Simulation summary

Task: estimate the r2SCAN+rVV10 result for Pm-3m ErMg(110) on C2/c SrAl4O7(001).
Answer: shortest distance across 2.12 Å and interface dipole 0.64 eV

Q: What does r2SCAN with HSE06 band edges give for a crystalline Ir$_{3}$Ti electrode on a-HfO$_{2}$, with 4.5 O/nm² at the interface (remark: a learned potential made the glass; doubtful)?
A: The hole barrier is 2.987 eV.

Q: What does r2SCAN+rVV10 give for an InGaAs$_{2}$ (112) [zincblende (110)]/InGaP$_{2}$ (100) [zincblende (110)] junction, lattice match 3?
A: The work of separation is 1.71 J/m², the shortest distance across is 2.37 Å and the interface dipole is -0.28 eV.

Task: estimate the r²SCAN result for C substituting for Si at the Si(001)/SiO$_{2}$ interface (abrupt model) (1.69×10¹⁴ per cm²) (remark: energies inside the oxide are probably several eV too high; an idealized interface; this method failed its lab check).
Answer: energy relative to the main interface site (in place of Si, in the interior of Si) 0.86 eV, energy relative to the main interface site (in place of Si, in the sixth atomic layer of Si) 0.80 eV, energy relative to the main interface site (in place of Si, in the third atomic layer of Si) 0.82 eV, energy relative to the main interface site (in place of Si, in the second atomic layer of Si) 0.00 eV, energy relative to the main interface site (in place of Si, in the first atomic layer of Si) 4.08 eV and energy relative to the main interface site (in place of Si, in the interior of SiO2) 6.22 eV

Task: estimate the HSE06 result for CdSiAs$_{2}$ (110) on top of InGaP$_{2}$ (112) [zincblende (110)], lattice match 3 (remark: not checked against measurements).
Answer: valence offset (film less substrate) 0.20 eV and conduction offset (film less substrate) -0.13 eV

Q: What does r2SCAN+rVV10 give for a MnSb (10$\bar{1}$0)/TaN (10$\bar{1}$0) [P$\bar{6}$m2] junction?
A: The work of separation is 0.83 J/m², the shortest distance across is 2.10 Å and the contact potential is -0.81 eV.

Task: estimate the r2SCAN+rVV10 result for a cubic C (110)/Rb$_{2}$PbCl$_{6}$ (110) junction.
Answer: shortest distance across 1.80 Å

Task: estimate the r2SCAN+rVV10 result for a cubic LaAlO$_{3}$ (110)/rock-salt NbN (100) junction (remark: this method missed its lab check).
Answer: static permittivity of the film along the normal 29.6

Q: What does r2SCAN with hybrid band edges give for a-Mg$_{0.9}$Hf$_{0.1}$O$_{0.67}$N$_{0.29}$/GaN (remark: a learned potential made the glass)?
A: The hole barrier is 0.363 eV.

Q: What does HSE06 + SOC give for In0.5625Al0.4375As/InAs0.0625P0.9375 on InP(001)?
A: The electron barrier from the first layer into the second is -0.168 eV, the hole barrier from the first layer into the second is 0.185 eV, the calculated first layer's gap is 1.293 eV and the calculated second layer's gap is 1.309 eV.

Task: estimate the r²SCAN result for 3C-SiC (001) contacted by ZrNi$_{2}$Si$_{2}$.
Answer: interface energy 2.37 J/m²

Task: estimate the r2SCAN+rVV10 result for an epitaxial BaTiO$_{3}$/Si (001) junction, with 4 added O atoms (remark: an idealized interface; not checked against measurements).
Answer: inverse interface capacitance with frozen ions 10.9 m²/F and added equivalent oxide thickness with frozen ions 3.8 Å

Task: estimate the r2SCAN+rVV10 result for the Ce (001)/O-terminated PdCoO$_{2}$ (0001) (delafossite type) interface.
Answer: spacing 1.83 Å

Task: estimate the r²SCAN result for Cd$_{2}$SeTe (110) contacted by Al.
Answer: interface energy 0.66 J/m²

Q: What does r²SCAN give for crystalline Pt3Ni on amorphous ZrO2 (remark: a learned potential made the glass; this method failed its lab check)?
A: The effective work function is 5.097 eV.

Task: estimate the HSE06 result for Y_Ni substitutional defect at the NiSi$_{0.5}$Ge$_{0.5}$(010)/Si$_{0.5}$Ge$_{0.5}$(001) heterointerface (1.62×10¹⁴ per cm²) (remark: another sort of site lies lower; a lone dopant may differ; an idealized interface; the same calculation in r2SCAN failed its lab check).
Answer: energy relative to the main interface site (in place of Ge, in the second atomic layer of NiSi0.5Ge0.5) -0.49 eV, energy relative to the main interface site (in place of Ni, in the second atomic layer of NiSi0.5Ge0.5) 0.00 eV and energy relative to the main interface site (in place of Ni, in the interior of NiSi0.5Ge0.5) 1.95 eV

Task: estimate the HSE06 result for arsenic occupying the germanium site at the interface of GeO$_{2}$ grown on (111)-oriented germanium (1.79×10¹⁴ per cm²) (remark: a nearly equal site gives another shift; an idealized interface; this method failed its lab check).
Answer: segregation energy (from the interior of Ge) -0.08 eV

Q: What does r²SCAN give for Sc3Si5 on Si(001), with segregated Bi?
A: The interface energy is 0.99 J/m².

Q: What does r2SCAN+rVV10 give for a TiSb$_{2}$ (101)/TbN (100) junction?
A: The shortest distance across is 1.91 Å and the interface dipole is 1.53 eV.

Task: estimate the r2SCAN+rVV10 result for Pm-3m ZrRu(110) on R-3m CuRhO2(10-14).
Answer: shortest distance across 1.93 Å

Task: estimate the HSE06 result for GaP (110) on top of ZnSe (110) (remark: this method missed its lab check).
Answer: conduction offset (film less substrate) 0.26 eV

Q: What does r2SCAN+rVV10 give for a PdTe (10$\bar{1}$0)/BaHfN$_{2}$ (001) junction?
A: The shortest distance across is 2.05 Å and the interface dipole is 2.83 eV.

Task: estimate the r2SCAN with HSE06 band edges result for AlP (110) contacted by Ti$_{2}$Pd (remark: this method failed its lab check).
Answer: electron barrier 0.45 eV and hole barrier 1.81 eV

Task: estimate the r2SCAN+rVV10 result for monolayer PdSe2 on Pb(111).
Answer: unrelaxed work of separation 0.474 J/m², spacing 2.932 Å, work function of the contact 3.895 eV and change of vacuum level on adding the sheet 0.594 eV

Task: estimate the r2SCAN+rVV10 result for monolayer ZrSe2 on Y(0001).
Answer: unrelaxed work of separation 2.289 J/m², spacing 2.221 Å, work function of the contact 3.363 eV and change of vacuum level on adding the sheet 1.644 eV

Task: estimate the r2SCAN with HSE06 band edges result for a CaHf electrode on a-HfO$_{2}$ (remark: a learned potential made the glass; doubtful).
Answer: hole barrier 4.613 eV

Q: What does r2SCAN+rVV10 give for a Hf$_{2}$Te (001)/Ti$_{2}$N (110) junction?
A: The work of separation is 2.32 J/m², the shortest distance across is 2.66 Å and the contact potential is 0.07 eV.

Q: What does r²SCAN give for a crystalline Hf$_{3}$ZrC$_{4}$ electrode on a-ZrO$_{2}$, with 4.5 O/nm² at the interface (remark: a learned potential made the glass)?
A: The work function of the parted electrode is 4.820 eV.

Q: What does r²SCAN give for SiGe (001) contacted by GdSi?
A: The interface energy is 0.69 J/m².

Task: estimate the r2SCAN+rVV10 result for Im-3m Ta(110) on P-3m1 Ge2Sb2Te5(0001) (remark: this method failed a lab check: work of separation).
Answer: work of separation 2.49 J/m²

Q: What does r2SCAN+rVV10 with HSE06 band edges give for C2/m ZnV2O6(001) on P-3m1 SrMg2Bi2(0001)?
A: The valence offset (film less substrate) is -3.53 eV and the conduction offset (film less substrate) is -0.52 eV.

Task: estimate the r²SCAN result for Si (111) contacted by WSi$_{2}$.
Answer: interface energy 1.73 J/m²